{"compound": "Sc4SiS2", "space_group": "Cmcm", "method": "r2SCAN meta-GGA", "average volume per atom [Å³ per atom]": 19.3}
{"compound": "ordered Hg0.25Zn0.75Se", "space_group": "Pmn21", "method": "HSEsol", "calculated lowest direct bandgap [eV]": 1.61, "calculated energy gap including spin-orbit interaction [eV]": 1.49, "calculated density [g cm⁻³]": 6.24, "energy relative to competing phases [meV per atom]": 8}
{"compound": "(10-10)-oriented Hf2GeC MAX phase surface", "method": "RPBE", "RPBE ΔE_ads(*C) [eV]": 2.47}
{"compound": "(1 1 0)-oriented Mg2GaPN4 surface", "space_group": "Pmn21", "method": "r2SCAN meta-GGA", "valence band maximum below the vacuum level [eV]": 4.47}
{"compound": "AlTeI", "space_group": "P21/c", "method": "HSE06 hybrid DFT", "calculated energy band gap [eV]": 3.45}
{"compound": "Y3C", "space_group": "Immm", "method": "r²SCAN+D4", "G-modulus [GPa]": 39, "E [GPa]": 95}
{"compound": "Mg3NF3", "space_group": "Pm-3m", "method": "r²SCAN+U, scaled to measurement", "r²SCAN+U emission energy Eem of Mn²⁺ [eV]": 1.84}
{"compound": "BaZnSbF", "space_group": "P4/nmm", "method": "r²SCAN+rVV10", "net magnetic moment μ [μB per atom]": 0.00}
{"compound": "Cd2BeO3", "space_group": "Cmc21", "method": "the Wannier-Mott model (on r²SCAN's masses and permittivity)", "remark": "by the Wannier-Mott model", "calculated exciton binding energy included in the optical gap [eV]": 0.12}
{"compound": "ZrMo2O8", "space_group": "P-31c", "method": "r²SCAN+rVV10", "E_form [eV per atom]": -2.54}
{"compound": "PdSe2O5", "space_group": "C2/c", "method": "r²SCAN+rVV10", "calculated density [g cm⁻³]": 4.98, "energy relative to competing phases [meV per atom]": -9, "cohesive energy Ec [eV per atom]": 3.74}
{"compound": "Mn5Pd10In4Sb", "space_group": "R-3m", "method": "r2SCAN meta-GGA", "E_form [eV per atom]": -0.54}
{"compound": "Mg2SnGeP4", "space_group": "I-4", "method": "r2SCAN meta-GGA", "E_form [eV per atom]": -0.40}
{"compound": "double perovskite Sr2CuTeO6", "method": "HSE06 hybrid DFT", "calculated energy band gap [eV]": 3.57}
{"compound": "BaAl2Ti2O8", "space_group": "P-3", "method": "G₀W₀@r²SCAN (with r²SCAN's spin-orbit coupling added)", "calculated Eg^dir (G0W0+SOC) [eV]": 7.53, "calculated difference between the direct and fundamental band gaps (G0W0+SOC) [eV]": 0.17}
{"compound": "Ba2MnO3", "space_group": "C2/c", "method": "r²SCAN+U", "calculated energy band gap [eV]": 2.74}
{"compound": "Ti3Pd5", "space_group": "P4/mmm", "method": "DFT (PBEsol)", "average volume per atom [Å³ per atom]": 15.0}
{"compound": "Fe8Al", "space_group": "I4/mmm", "system": "(301) surface", "method": "r2SCAN meta-GGA", "surface energy γ [J m⁻²]": 2.36}
{"compound": "CuAu2SbO4", "space_group": "P1", "method": "r2SCAN meta-GGA", "average volume per atom [Å³ per atom]": 15.2}
{"compound": "SrSi2O5", "space_group": "Cmce", "method": "HSE06 hybrid DFT", "electron complexity factor (HSE06)": 1, "me* (HSE06, lightest direction) [mₑ]": 0.38, "HSE06 conduction-band effective mass in the heavy-mass direction [mₑ]": 0.57, "smallest HSE06 direct gap between the first and second conduction bands near the band edge [eV]": 0.62, "assured electron complexity factor (HSE06)": 1, "assured electron density-of-states effective mass (HSE06) [mₑ]": 0.44}
{"compound": "Pb5Zr3Ti2O15", "space_group": "Cm", "method": "r2SCAN meta-GGA", "E_form [eV per atom]": -2.63}
{"compound": "(1 0 2)-oriented Fe2GaSi surface", "space_group": "P4/mmm", "method": "the study of adsorption in BEEF-vdW (on RPBE's structures)", "Bayesian error estimate σ for the adsorption energy of oxygen (BEEF-vdW) [eV]": 0.28, "Bayesian error estimate σ for the adsorption energy of carbon (BEEF-vdW) [eV]": 0.39, "BEEF-vdW ensemble uncertainty in the adsorption energy difference between C and O [eV]": 0.55}
{"compound": "HfP2", "space_group": "Pnma", "system": "He interstitial", "method": "r2SCAN meta-GGA", "remark": "in a cell of 24 atoms", "He–host binding energy for a single guest atom [eV]": -2.95, "V(host + one He atom) − V(host) [Å³]": 6.2}
{"compound": "Th2Zr3Ge4", "space_group": "P21/c", "method": "r2SCAN meta-GGA", "specific surface energy of the easiest face in its most favourable termination [J m⁻²]": 1.36, "Φ (lowest-energy face, lowest-energy termination) [eV]": 4.09}